At the r2SCAN+rVV10 level, RbK2Bi in Fm-3m shows a mean Bader charge (Rb) of 0.68 e, a mean Bader charge (K) of 0.69 e and a mean Bader charge (Bi) of -2.06 e.

According to r²SCAN, Pd$_4$Au$_2$Sn in P1 has a mean Bader charge (Pd) of -0.13 e, a mean Bader charge (Au) of -0.19 e and a mean Bader charge (Sn) of 0.88 e.

According to r2SCAN+rVV10, Cs$_2$Ag$_2$NpTe$_4$ in C2/m has a mean Bader charge (Cs) of 0.76 e, a mean Bader charge (Ag) of 0.10 e, a mean Bader charge (Np) of 1.71 e and a mean Bader charge (Te) of -0.86 e.

According to r²SCAN, Sc$_5$Ru$_4$Zn in P4/mmm has a mean Bader charge (Sc) of 1.48 e, a mean Bader charge (Ru) of -1.59 e and a mean Bader charge (Zn) of -1.03 e.

At the r²SCAN level, Ca2YIn3 in P4/mmm shows a mean Bader charge (Ca) of 1.31 e, a mean Bader charge (Y) of 1.42 e and a mean Bader charge (In) of -1.35 e.

At the r2SCAN+rVV10 level, RaIn$_2$I$_8$ in C2/m shows a mean Bader charge (Ra) of 1.59 e, a mean Bader charge (In) of 1.16 e and a mean Bader charge (I) of -0.49 e.

At the r2SCAN+rVV10 level, La$_8$PtAs$_3$Te$_4$ in R$\bar{3}$m shows a mean Bader charge (La) of 1.59 e, a mean Bader charge (Pt) of -2.04 e, a mean Bader charge (As) of -1.78 e and a mean Bader charge (Te) of -1.34 e.

According to r²SCAN, Ag$_6$SeF$_5$ in C2/m has a mean Bader charge (Ag) of 0.69 e, a mean Bader charge (Se) of -0.37 e and a mean Bader charge (F) of -0.75 e.

At the r²SCAN level, Sr$_3$Mg$_2$In in P$\bar{3}$m1 shows a mean Bader charge (Sr) of 1.19 e, a mean Bader charge (Mg) of -0.84 e and a mean Bader charge (In) of -1.89 e.

At the r²SCAN level, NbMnP in P$\bar{6}$2m shows a mean Bader charge (Nb) of 1.12 e, a mean Bader charge (Mn) of 0.39 e and a mean Bader charge (P) of -1.51 e.

According to r²SCAN, Fe$_2$SiP in Pmc2$_1$ has a mean Bader charge (Fe) of 0.11 e, a mean Bader charge (Si) of 0.37 e and a mean Bader charge (P) of -0.59 e.

At the r2SCAN+U level, gadolinium chromium borate in R32 shows a mean Bader charge (Gd) of 2.26 e, a mean Bader charge (Cr) of 1.96 e, a mean Bader charge (B) of 2.43 e and a mean Bader charge (O) of -1.49 e.

At the r²SCAN level, Ca$_2$La$_3$Sn$_3$ in P6$_3$/mcm shows a mean Bader charge (Ca) of 1.32 e, a mean Bader charge (La) of 1.26 e and a mean Bader charge (Sn) of -2.14 e.

According to r²SCAN, CoRuIr$_3$ in C2/m has a mean Bader charge (Co) of 0.44 e, a mean Bader charge (Ru) of 0.27 e and a mean Bader charge (Ir) of -0.23 e.

At the r2SCAN+U level, CsCo2P6O18 in C2/m shows a mean Bader charge (Cs) of 0.94 e, a mean Bader charge (Co) of 1.73 e, a mean Bader charge (P) of 3.89 e and a mean Bader charge (O) of -1.54 e.

According to r²SCAN, LaPtCuSn$_2$ in P4/nmm has a mean Bader charge (La) of 1.60 e, a mean Bader charge (Pt) of -1.52 e, a mean Bader charge (Cu) of -0.38 e and a mean Bader charge (Sn) of 0.15 e.

According to r²SCAN, SrY2Zn3 in P4/mmm has a mean Bader charge (Sr) of 1.23 e, a mean Bader charge (Y) of 1.48 e and a mean Bader charge (Zn) of -1.40 e.

According to r²SCAN, Ni$_3$Rh$_3$Ir$_2$ in C2/m has a mean Bader charge (Ni) of 0.23 e, a mean Bader charge (Rh) of -0.06 e and a mean Bader charge (Ir) of -0.25 e.

At the r²SCAN level, CuAl$_5$Se$_8$ in F$\bar{4}$3m shows a mean Bader charge (Cu) of 0.44 e, a mean Bader charge (Al) of 2.23 e and a mean Bader charge (Se) of -1.45 e.

At the r²SCAN level, TiW in Cmmm shows a mean Bader charge (Ti) of 1.07 e and a mean Bader charge (W) of -1.07 e.

At the r2SCAN+rVV10 level, CH5NaO6P2 in P21/c shows a mean Bader charge (Na) of 0.90 e, a mean Bader charge (H) of 0.44 e, a mean Bader charge (C) of -1.37 e, a mean Bader charge (P) of 3.68 e and a mean Bader charge (O) of -1.52 e.

At the r2SCAN+rVV10 level, Tl₄CeSe₄ in No. 12 shows a mean Bader charge (Tl) of 0.49 e, a mean Bader charge (Ce) of 1.83 e and a mean Bader charge (Se) of -0.95 e.

At the r²SCAN level, ordered LaAg$_2$In$_{0.5}$Al$_{1.5}$ in P$\bar{4}$m2 shows a mean Bader charge (La) of 1.55 e, a mean Bader charge (Ag) of -1.37 e, a mean Bader charge (In) of -0.06 e and a mean Bader charge (Al) of 0.82 e.

At the r²SCAN level, orthorhombic Ni$_3$Sn$_2$ shows a mean Bader charge (Ni) of -0.29 e and a mean Bader charge (Sn) of 0.44 e.

According to r²SCAN, KRhP$_4$O$_{12}$ in C2/m has a mean Bader charge (K) of 0.91 e, a mean Bader charge (Rh) of 1.57 e, a mean Bader charge (P) of 3.87 e and a mean Bader charge (O) of -1.50 e.

At the r²SCAN level, BaZn$_2$(SeO$_3$)$_2$Cl$_2$ in R$\bar{3}$m shows a mean Bader charge (Ba) of 1.73 e, a mean Bader charge (Zn) of 1.31 e, a mean Bader charge (Se) of 2.05 e, a mean Bader charge (Cl) of -0.69 e and a mean Bader charge (O) of -1.18 e.

According to r²SCAN, LaSc(AsO$_4$)$_2$ in P$\bar{3}$m1 has a mean Bader charge (La) of 2.29 e, a mean Bader charge (Sc) of 2.21 e, a mean Bader charge (As) of 2.88 e and a mean Bader charge (O) of -1.28 e.

At the r²SCAN level, V$_3$WMo$_4$ in P4/mmm shows a mean Bader charge (V) of 0.70 e, a mean Bader charge (W) of -0.34 e and a mean Bader charge (Mo) of -0.44 e.

At the r²SCAN level, Ba2NiSi3 in P-62m shows a mean Bader charge (Ba) of 1.22 e, a mean Bader charge (Ni) of -0.50 e and a mean Bader charge (Si) of -0.65 e.

According to r²SCAN, TbScGe in I4/mmm has a mean Bader charge (Tb) of 1.37 e and a mean Bader charge (Ge) of -2.31 e.

At the r²SCAN level, MgAu$_8$Sn$_2$ in Immm shows a mean Bader charge (Mg) of 1.66 e, a mean Bader charge (Au) of -0.41 e and a mean Bader charge (Sn) of 0.80 e.

At the r²SCAN level, CeSbN in P4/nmm shows a mean Bader charge (Ce) of 1.93 e, a mean Bader charge (Sb) of -0.44 e and a mean Bader charge (N) of -1.49 e.